Compound	Symmetry	measured	Theory	Remark	Result
K₆W₂O₉	Fm3̄m, No. 225	-	HSE06	-	calculated lowest direct bandgap 1.89 eV
BaTb₂O₄	Pnma, No. 62	-	HSE06	4f levels left out	calculated lowest direct bandgap 4.72 eV
VS (vanadium monosulfide)	P4₂/mcm, No. 132	-	HSE06	-	calculated lowest direct bandgap 2.02 eV
BaMgSiO₄ (barium magnesium orthosilicate)	P2₁3, No. 198	-	HSE06	-	calculated lowest direct bandgap 6.06 eV
GaAlB₂O₆	C2/c, No. 15	-	HSE06	-	calculated lowest direct bandgap 6.51 eV; calculated SOC-corrected band gap 6.06 eV
CsK₂VSe₄	Pnma, No. 62	-	HSE06	-	calculated lowest direct bandgap 2.12 eV; calculated SOC-corrected band gap 2.10 eV
RbSr₂GdSn₁₂O₁₆	P3, No. 143	-	HSE06	-	calculated lowest direct bandgap 2.50 eV
β-arsenic telluride	R3̄m, No. 166	As2Te3 (C2/m): band gap = 1.0 eV (298 K)	r²SCAN+D4	-	calculated lowest direct bandgap 0.38 eV
LaTaO₄ (lanthanum tantalate)	C2/c, No. 15	-	HSE06	-	calculated lowest direct bandgap 5.83 eV
GdIn₆GaSe₂₀	P1, No. 1	-	HSE06	-	calculated lowest direct bandgap 2.08 eV
Al₂TeSe₂	I4₁md, No. 109	-	HSE06	-	calculated lowest direct bandgap 3.39 eV; calculated SOC-corrected band gap 3.13 eV
HgMoO₄ (mercury(II) molybdate)	P2/c, No. 13	-	r²SCAN+U	-	calculated lowest direct bandgap 2.31 eV